Simulation summary

Calculations on the gas-phase dissociative electron attachment e⁻ + InH2(NHtBu) → InH(NHtBu)⁻ + H with CCSD(T)//ωB97X-D3(BJ) (remark: not checked against measurements) yield a 0 K thermochemical threshold energy of 1.40 eV. Calculations on a Zn atom (bonded to 4 O at 1.93 to 2.06 Å) in indium zinc oxide (amorphous, 1 In per 3 Zn) (pristine, quenched model 3) with HSE06 on r2SCAN geometries (remark: such values missed their lab check; a learned potential made the glass) yield a ⁶⁷Zn C_Q of -14.7 MHz.